First-principles data

1. As2Mn2Yb in P-3m1: r²SCAN largest spin moment within a sphere 3.98 μB